- single Ti adatom on clean NiSi(010) (Pnma setting with b as the shortest axis): r²SCAN+rVV10 (remark: the adatom is metastable, as it's lower once it enters or rearranges the surface; probably depends on the cell's size; the thin slab distorts; the surface is metastable, as it has a lower form) distance to the nearest Ni atom (at its lowest site) 2.42 Å, height above the clean surface's outermost atom (at its lowest site) 0.92 Å, Bader charge (at its lowest site) 1.28 e, magnitude of its Hirshfeld spin moment (at its lowest site) 0.69 μB
- sodium adatom on nickel (100): RPBE distance to the nearest Ni atom (at its lowest site) 2.98 Å, height above the clean surface's outermost atom (at its lowest site) 2.39 Å, Bader charge (at its lowest site) 0.79 e, magnitude of its Hirshfeld spin moment (at its lowest site) 0.05 μB